ruthenium iron silicide Ru2FeSi [Fm-3m] by r²SCAN -> mean atomic volume 12.7 A^3/atom
(001)-oriented Rb8Na16Sb7PSe32 surface [I-42m] by r²SCAN -> specific surface energy 0.43 J/m2
Cs6K3AlSb4 [P63/mmc], (10-12) surface by r2SCAN+rVV10 -> specific surface energy 0.29 J/m2
Ruddlesden–Popper Sr4V3O10 by r²SCAN -> elongation of the Wulff shape 1, equilibrium morphology flatness 1.47, area fraction of the dominant facet family in the Wulff shape 42 %, average surface energy of the equilibrium crystal shape 0.987 J/m2, formation energy of a 5 nm nanoparticle -2.941 eV per atom, particle sphericity from the Wulff construction 0.86
gallium aluminum antimonide GaAl2Sb3 [Cc] by r2SCAN+rVV10 -> area fraction of the dominant facet family in the Wulff shape 26 %
Sc2InN [Cmcm] by r²SCAN -> B0 107 GPa
strontium aluminum oxide Sr3Al2O6 [I4/mmm] by RPA on RPBE's orbitals, for r2SCAN's lowest face -> γ_RPA 0.78 J/m2
intermetallic Fe2Co13 [P-1] by r2SCAN+rVV10 -> largest atom-resolved magnetic moment 2.90 μ_B, saturation magnetization 2.09 T, absolute spin polarisation at the Fermi level 61 %, energy advantage of parallel spin alignment over the best alternative arrangement 112 meV per magnetic atom